SiC [P63mc], N on Si's site at the C core of the basal 90° Shockley partial, 4H polytype, Burgers vector 1/3⟨1-100⟩, line along ⟨11-20⟩, glide plane (0001), core structure: glide set, with the double-period reconstruction, one defect per 12.3 Å of line; HSE06 on r2SCAN geometries (remark: not checked against measurements); most stable charge state (at the core, Fermi level at mid-gap) 0.00 e; most stable charge state (in the bulk, Fermi level at mid-gap) 1 e; transition level above the bulk valence band (+1/0, at the core) 1.45 eV; transition level above the bulk valence band (0/-1, at the core) 2.15 eV; transition level above the bulk valence band (+1/0, in the bulk) 1.83 eV; transition level above the bulk valence band (0/-1, in the bulk) 2.13 eV
gas-phase ligand exchange between HfI4 and GeH4 to form HfHI3 and GeH3I; r2SCAN-D4//ωB97X-D3(BJ) (remark: not checked against measurements); activation enthalpy at 298 K (from separated reactants, singlet path) 123.0 kJ/mol
interfacial O vacancy in the SiO2/Si(001) model 3, 5.7 Å into the amorphous SiO2 from interface 1, total charge 0, reaction: Si-Si + a free H atom → Si• + H-Si, or a bridge of H; r2SCAN (remark: one path at one site in one model; the start is hardly a minimum; only H's modes are counted; not checked against measurements); zero-point correction to the forward barrier (with hydrogen) 0.001 eV; zero-point correction to the forward barrier (with deuterium) 0.000 eV; zero-point correction to the reverse barrier (with hydrogen) -0.203 eV; zero-point correction to the reverse barrier (with deuterium) -0.143 eV; zero-point correction to the reaction energy (with hydrogen) 0.203 eV; zero-point correction to the reaction energy (with deuterium) 0.144 eV
lone W adatom on the Pd-alloyed Mo(110) surface, with Pd in 25% of top-layer sites; transition-state theory on r2SCAN+rVV10 (remark: not checked against measurements; the added element's arrangement is assumed; the prefactor is assumed, and may be tenfold off); rate per path of exchange with a surface atom (25 °C) 0.00015 s⁻¹; rate per path of exchange with a surface atom (100 °C) 0.26 s⁻¹; rate per path of exchange with a surface atom (250 °C) 1200 s⁻¹; rate per path of exchange with a surface atom (400 °C) 130000 s⁻¹
one O2 molecule + free-standing holey graphene (six-atom ring vacancy, 6 rim atoms each decorated with a single H); transition-state theory on RPBE-D3(0) on r2SCAN+rVV10 geometries (remark: not checked against measurements; the gas may also react with the sheet; rough, by a factor of ten or more; no tunnelling); log10 of the rate of crossing the barrier through the sheet in s⁻¹ (per opening, from the gas at 1 bar, 25 °C) -11.2; log10 of the rate of crossing the barrier through the sheet in s⁻¹ (per opening, from the gas at 1 bar, 400 °C) -2.3
single Pt atom adsorbed on Al(111) at a biaxial strain of −3%; transition-state theory on r2SCAN+rVV10 (remark: not checked against measurements; only a scale, as the barrier is under 3 kT); rate per path of hopping in the easiest direction (250 °C) 1.9e+11 s⁻¹; rate per path of hopping in the easiest direction (400 °C) 3.3e+11 s⁻¹
gas-phase reaction Si(CH3)2(N(CH3)2)2 + Si(NH2)(OSiH3)3 → Si(CH3)2(NH2)(N(CH3)2) + Si(OSiH3)3(N(CH3)2), second reactant: a molecular model of an amino group on oxide; surface modeled: silicon oxynitride; transition-state theory with Eckart tunneling on PW6B95-D3(BJ)//ωB97X-D3(BJ) (remark: not checked against measurements; part of the path wasn't followed, so the barrier may be higher); log10 of the rate constant in cm³ molecule⁻¹ s⁻¹ (100 °C, high-pressure limit) -33.0; log10 of the rate constant in cm³ molecule⁻¹ s⁻¹ (200 °C, high-pressure limit) -30.2; log10 of the rate constant in cm³ molecule⁻¹ s⁻¹ (300 °C, high-pressure limit) -28.4; log10 of the rate constant in cm³ molecule⁻¹ s⁻¹ (400 °C, high-pressure limit) -27.0
gaseous Nb(NtBu)H2, name: (tert-butylimido)dihydridoniobium; G0W0@ωB97X-D3(BJ)//ωB97X-D3(BJ) (remark: not checked against measurements); binding energy of occupied level 7 (counted from the highest, with levels of like energy grouped) 12.4 eV; binding energy of occupied level 8 (counted from the highest, with levels of like energy grouped) 13.1 eV; binding energy of occupied level 9 (counted from the highest, with levels of like energy grouped) 13.9 eV; binding energy of occupied level 10 (counted from the highest, with levels of like energy grouped) 15.2 eV; binding energy of occupied level 11 (counted from the highest, with levels of like energy grouped) 15.4 eV; binding energy of occupied level 12 (counted from the highest, with levels of like energy grouped) 17.6 eV
a-InZnO (In:Zn = 1:2), O atom (bonded to 5 Zn at 1.93 to 2.16 Å), defect-free, quenched sample 4; HSE06 on r2SCAN geometries (remark: such values missed their lab check; a learned potential made the glass); quadrupole coupling C_Q of ¹⁷O 3.01 MHz
Ni at the coincidence interface of Cu(111) with Ta-terminated trigonal Ta2N(0001), most stable site, one solute atom per 0.72 nm², matched at 13:9 surface cells, rotated by 13.9°, Ta2N strained by -1.2% and -1.2%; r2SCAN (remark: an idealized interface, with no sites tried inside the Ta2N); shortest Ni-Ta distance from the solute 2.43 Å; shortest Ni-Cu distance from the solute 2.43 Å; Bader charge of the Ni solute -0.38 e; Voronoi volume of the Ni solute 12.4 Å³
reaction SiH3N(CH3)2* → SiH2N(CH3)2* + H* on Si-terminated C54-TiSi2(111) precovered with 3.9 (Cp) per nm², 1.82 nm² cell; rev-vdW-DF2 (remark: the layer has a lower arrangement that the search missed; getting through the layer probably has a higher barrier); Si-H distance in the transition state (breaking bond) 2.09 Å; magnitude of the transition state's imaginary frequency (rigid slab) 407 cm-1; net Bader charge on the adsorbate in the transition state -0.84 e; zero-point correction to the forward barrier -0.02 eV
O interstitial near the amorphous HfO2/amorphous In2O3 interface, 2.3 Å into the amorphous In2O3 from interface 2, bonded to 1 In + 1 O at charge +2, bonded to 3 In at charge -2; TASK (remark: one site in one model; not converged with the cell's size; the same calculation in HSE06 missed its lab check); effective correlation energy U (charge +1) 0.26 eV
aqueous equilibrium [Hg(C2H5NO2)(OH)]⁺ + C2H4NO2⁻ + H2O ⇌ [Hg(C2H4NO2)2(H2O)2], ligand, in any protonation state: glycinate; PBE0-D3(BJ)/SMD//B3LYP-D4 with no outer waters (remark: the same calculation in ωB97M-V/SMD missed its lab check; the method's mean absolute error on like measurements is 10.0 log units); log10 of the binding constant at 25 °C 10.5
N at the Σ7(111) twist GB in fcc Cu, one solute atom per 1.16 nm²; r2SCAN (remark: this method missed its lab check); segregation energy from an interstitial site in bulk Cu (negative if bound) (most stable site) -0.66 eV
HF-mediated Ga–As bond scission in the GaAs model cluster Ga(OH)2(H2O)-AsH2 in water, 1 further explicit water, etchant at 1 mol/L, a path on which the metal first binds the new group; ωB97M-V/SMD//B3LYP-D4 (remark: this method missed its lab check; the change with temperature is unreliable; the metal has fewer neighbors than in many solids, so may react far more easily than its film; the metal may hold too few waters; ωB97M-V's barriers on metals are below measured ones); Gibbs energy barrier at 80 °C (largest rise from the reactants or any minimum reached first) 76.2 kJ/mol; log10 of the Eyring rate per bond in s⁻¹ (80 °C, 1 mol/L of etchant) 1.6
Al2MgO4 [Fd-3m], spinel structure, in shear on (111) along [1-10], other stresses relaxed; r2SCAN; strain normal to the plane (at 1.4% shear strain) 0.0 %; strain normal to the plane (at 3.5% shear strain) 0.0 %; strain normal to the plane (at 7% shear strain) 0.0 %; strain normal to the plane (at 10.5% shear strain) 0.0 %; strain normal to the plane (at 14% shear strain) 0.0 %; strain normal to the plane (at 17.5% shear strain) -0.1 %
Ir(111) surface with a 1/4 ML (2×2) oxygen overlayer in fcc hollow sites, C atom (bonded to 3 H and B; one of 3 alike) of intact adsorbed BMe3, coverage 0.98 per nm²; r2SCAN ΔSCF on r2SCAN+rVV10 geometries (remark: not checked against measurements); core-level C 1s binding-energy shift (relative to C bonded to 3 H and B in gaseous BMe3, after adding the adsorbate-free surface's work function) -2.30 eV; initial-state part of the C 1s shift (relative to C bonded to 3 H and B in gaseous BMe3, after adding the adsorbate-free surface's work function) -0.08 eV; final-state (screening) part of the C 1s shift (relative to C bonded to 3 H and B in gaseous BMe3, after adding the adsorbate-free surface's work function) -2.22 eV
Ta* on Al-terminated Al3Ta(110) with I preadsorbed at a coverage of 2.9 nm⁻², 1.4 nm² cell; RPBE//rev-vdW-DF2 (remark: the same calculation in rev-vdW-DF2 missed its lab check on clean surfaces; an adsorbed state may be short-lived); formation energy (against Ta(s)) 0.76 eV; change in adsorption energy from the clean surface (positive if weaker) -1.27 eV
H at an interstitial site in amorphous Sn-Zn oxide (Sn:Zn = 1:1 at. ratio), charge -1, as a hydroxyl whose O is bonded to Zn at 2.04 Å, Zn at 2.05 Å, Sn at 2.25 Å, with the next O 1.52 Å from H; r2SCAN (remark: a learned potential made the glass; this method's wavenumbers just missed their lab check); harmonic O-H stretch wavenumber 2638 cm-1; O-H bond length 1.018 Å; Bader charge of H 0.62 e
bare tetragonal SrTiO3(001), SrO-ended, ordered monolayer of the amine C4H11N (R-NH2 → RNH2*, R = butyl), 4.95 molecules per nm², 3 per cell; rev-vdW-DF2 (remark: not checked against measurements); reaction energy per molecule (from the uncoated surface and the gas, negative if favourable) -1.00 eV; reaction energy per area (from the uncoated surface and the gas, negative if favourable) -5.0 eV/nm²
N2OSi2 [Cmc21], Mn-for-Si substitution (Mn(Si)), charge 0, spin 3/2, about C1 symmetry, nucleus: N with 2 Si at 1.71 to 1.72 Å and 1 Mn at 1.82 Å, 1.82 Å from the atom with the most spin; HSE06; principal ¹⁴N hyperfine value (smallest in size) -2.39 MHz; principal ¹⁴N hyperfine value (middle in size) -5.44 MHz; principal ¹⁴N hyperfine value (largest in size) -8.94 MHz; core-polarization part of the isotropic ¹⁴N hyperfine coupling 0.21 MHz
Zr–CH3CH(CH2)CH3 bond cleavage in Zr(CH3CH(CH2)CH3)I3* to ZrI3* + CH3CH(CH2)CH3* on the Al-terminated (110) surface of D023-ZrAl3; r2SCAN+rVV10//rev-vdW-DF2 (remark: this method puts whole depositions too far uphill); reaction energy (each species adsorbed separately) 0.23 eV
a-InZnO (In:Zn = 2:1), O atom (neighbours In at 2.10 Å (which has 4 O), In at 2.11 Å (5 O), In at 2.17 Å (5 O); 1.89 Å from the defect) at an O vacancy (charge +2; the missing O was bonded to 2 In and 1 Zn; nearest metals In at 2.4 Å, Zn at 2.6 Å, In at 2.8 Å, In at 3.0 Å and In at 3.1 Å), 1 eV broadening, energy scale calibrated to ZnO's measured peak; r2SCAN with a full core hole (remark: not checked against measurements; a learned potential made the glass); peak cross-section of the O K-edge absorption (1st of 3 peaks) 1.28 Mb; peak cross-section of the O K-edge absorption (2nd of 3 peaks) 0.65 Mb; peak cross-section of the O K-edge absorption (3rd of 3 peaks) 0.51 Mb
non-crystalline In–Ga–Zn oxide with [In]:[Ga]:[Zn] = 1:1:2, O atom (bonded to 1 In, 1 Ga and 2 Zn; 3.17 Å from the defect) at an O vacancy holding one H (charge -1; as H on metal; the missing O was bonded to 2 In and 2 Zn; nearest metals Zn at 1.9 Å, In at 2.1 Å, Zn at 2.7 Å, In at 3.0 Å and Ga at 3.2 Å); LAK on r2SCAN geometries (remark: such values missed their lab check; a learned potential made the glass; metals trap two of the electrons, and in HSE06 such forms are almost never as stable as charge +1); quadrupole coupling C_Q of ¹⁷O -3.86 MHz